At the HISS level, monoclinic AuCuGa2TeSe3 (#8) shows a hole mass (harmonic mean over directions) of 0.216 m_e and an energy of mixing from AuCuGa2Te4 and AuCuGa2Se4 in the I-42m structure of 12.64 meV/atom.

According to r²SCAN+D3(BJ), PdGeS4 (C2/m) has a density of 4.465 g/cm³, a mean distance to the nearest neighbour of 2.376 Å, a lattice constant a of 11.27 Å, a lattice constant b of 3.455 Å, a lattice constant c of 5.963 Å and a β of the conventional cell of 100.2 °.